Computed values

When BeZn₄S₃Te₂ (R3m, rhombohedral) is calculated with PBEsol, the average volume per atom is 22 Å^3/atom.

We ran HSE06 on V₂MoAl (P4₂/mmc, tetragonal) and found that its DOS near E_F (about ±0.2 eV) is 0.699 states/eV per atom.

We ran HSE06 on HfAu₂In (P4/mmm, tetragonal) and found that its wavenumber of the lowest-lying optical phonon at the Brillouin zone centre (negative if imaginary) is 49.08 1/cm.

When Ca₂Mg₂SnGe (Imma, orthorhombic) is calculated with PBEsol, the transverse acoustic velocity v_T in polycrystalline form is 2.929 km s⁻¹ and the elastic Debye temperature θ_D is 329.8 K.

When ZrSnO₄ (I4̄m2, tetragonal) (under biaxial strain of +2.4% in the (001) plane, other dimensions fixed) is calculated with B3PW91, the theoretical energy band gap is 4.8 eV.

When SrScSb (P4/nmm, tetragonal) is calculated with PBEsol, the wavenumber of the lowest-lying optical phonon at the Brillouin zone centre (negative if imaginary) is 73.35 1/cm.

When InNiBi (F4̄3m, cubic) (same cell size and shape as InNiSb) is calculated with TM, the net magnetization is 0.0 μ_B/atom.

When Cs₄AuHCl₂ (P2/m, monoclinic) (uniaxial strain ε = +1.5% along [010]) is calculated with r²SCAN, the wavenumber of the lowest-lying optical phonon at the Brillouin zone centre (negative if imaginary) is 22.18 1/cm.

When YAl₂ (yttrium dialuminide) (P6/mmm, hexagonal) ((0001) biaxial strain, ε = +2%) is calculated with MACE-MPA-0 (machine-learned potential) (remark: without LO-TO splitting), the top zone-centre optical mode is 307 1/cm.

We ran PBEsol on CuAl₅ (C2/m, monoclinic) and found that its bulk modulus K is 95 GPa.

We ran rev-vdW-DF2 on Ca2Ge2Te3Se (Pm) and found that its average volume per atom is 29 Å^3/atom.

We ran LAK on WMo (R3, rhombohedral) and found that its theoretical energy band gap is 0.0 eV.

When Rb₃YI₆ (R3̄, rhombohedral) is calculated with LDA, the bulk modulus K is 14 GPa.

When GaAl3Sb4 (R3m) is calculated with r²SCAN, the unit cell dimension a is 4.361 angstrom, the length of lattice vector c is 42.72 angstrom, the density ρ is 4.515 g/cm3 and the avg. NN distance r_NN is 2.667 angstrom.

We ran MS-PBEl on KGaSe₂ (I4/mcm, tetragonal) (same cell size and shape as KGaPo₂) and found that its theoretical minimum direct energy gap is 1.864 eV.

When Mg₂FeH₆ (magnesium iron hydride) (Fm3̄m, cubic) is calculated with r²SCAN, the electron effective mass m* is 0.92 m0.